When monoclinic CuHgMn2O6 in No. 12 (temperature: 300) is calculated with HSE06, the share of the heat-carrying phonons' scattering that is by four-phonon collisions at 300 K by the Boltzmann equation in HSE06 is 7.6 % and the free path beyond which half of the heat is carried at 300 K by the Boltzmann equation in HSE06 is 77.7 nm.